Computed values

monoclinic lead selenide PbSe3 [P2_1/m] / HSE06, with r2SCAN's spin-orbit correction / calculated absorber energy bandgap (E_g) in the photodiode 0.42 eV
Ti4Ge3SiO16 [P-42m], (001) surface / r²SCAN / surface energy 2.14 J/m²
monoclinic platinum telluride PtTe5 [P2_1/m], (001) face / r²SCAN / surface energy 0.05 J/m²
rhombohedral Au3SbS3 [R3c] / r2SCAN+rVV10 / magnetization M 0.00 μ_B/atom
tetragonal Zn2GeSiN4 [I-4] / HSE / V/N 10.8 Å^3/atom
rhombohedral iron fluoride FeF3 [R-3c], temperature: 300 / Boltzmann equation in PET-OMat, on a structure that the potential relaxed and DFT didn't / average lattice thermal conductivity at room temperature from the Boltzmann transport equation with a machine-learned potential 6.08 W/m-K / lattice thermal conductivity along the most conductive direction at room temperature from the Boltzmann transport equation with a machine-learned potential 7.62 W/m-K / lowest directional lattice thermal conductivity at room temperature from the Boltzmann transport equation with a machine-learning interatomic potential 5.31 W/m-K / κ_L,max/κ_L,min at room temperature (MLIP, BTE) 1.43 / isotopically pure mean κ_L at room temperature (MLIP, BTE) 6.08 W/m-K / phonon ⟨Γ/ω⟩ at room temperature (MLIP, BTE) 2.73 %
β-BaB2O4 / HSE / calculated E_g (direct) 6.60 eV / calculated electronic band gap E_g with SOC included 6.54 eV / mass density 3.77 g/cm³ / ΔE vs. competing phases -15 meV atom⁻¹; vs measured: band gap 6.2 eV (β, single crystal, 298 K, direct), density 3.85 g/cm³ (β, 298 K)
tetragonal copper beryllium aluminum selenide CuBe6AlSe8 [P-42m], temperature: 300 / r²SCAN / c-axis lattice thermal conductivity at room temperature from the Boltzmann transport equation with r2SCAN 17.12 W/m-K / κ_L(isotopically pure)/κ_L(natural) − 1 (r2SCAN, 300 K) 11.2 %